Calculated properties

InAl3P4 [P-43m, No. 215], Nb substitutional on Al (Nb_Al), an ordered alloy by r2SCAN (remark: the spin is unsure) -> on-site magnetic moment of Nb in the -1 charge state, integrated over the PAW sphere 1.59 μ_B